First-principles data

Crystal; System; Functional; Mean separation of the defect's beryllium atom from 3 neighbouring oxygen atoms [Å]; Total magnetic moment (spin contribution) [μB]
monoclinic Ga2O3; beryllium at the gallium position neighboring iron at the gallium position, charge +1, at a 4-fold site of Ga and a 6-fold site of Ga, C1 symmetry; r²SCAN; 1.584; 3